Formula	Space group	System	Theory	Remark	Result
orthorhombic SrGeOSe₂	P2₁2₁2₁, orthorhombic	(001) surface plane, Se termination above Sr	r²SCAN	-	surface energy γ 0.45 J/m²
β-strontium carbodiimide	-	substitutional neodymium impurity at the strontium site	r²SCAN with HSE06 band edges	further charges may be stable	number of unpaired electrons outside 4f shells in charge state +1 0.00; number of unpaired electrons outside 4f shells in charge state 0 1
hexagonal FeTa₃S₆	P6₃22, hexagonal	(101̄0) surface plane, half a layer of Ta₂S₄ termination above FeTa₂S₄	r²SCAN	-	local moment on the iron atoms nearest the surface 2.94 Bohr magnetons
monoclinic AgAlSeS	Cc, monoclinic	sulfur vacancy, at the defect's most favorable μ limit	r²SCAN with HSE06 band edges	-	energy of formation for net charge +2 with the electron chemical potential at the VBM 0.42 eV; energy of formation for net charge 0 with the electron chemical potential at the VBM 2.00 eV; energy of formation for net charge -1 with the electron chemical potential at the VBM 4.32 eV; energy of formation for net charge -2 with the electron chemical potential at the VBM 7.17 eV